{"compound": "Na3PaS4", "space_group": "Cmmm", "method": "DFT (r2SCAN)", "VB1–VB2 splitting [eV]": 0.11}
{"compound": "monoclinic C16H14CdN6", "space_group": "No. 14", "method": "r2SCAN+rVV10", "VB1–VB2 splitting [eV]": 0.00}
{"compound": "NaBaInS3", "space_group": "Cmcm", "method": "r2SCAN+rVV10", "VB1–VB2 splitting [eV]": 0.00}
{"compound": "Sr10Mg5W2Mo3O30", "space_group": "C2/m", "method": "DFT (r2SCAN)", "VB1–VB2 splitting [eV]": 0.00}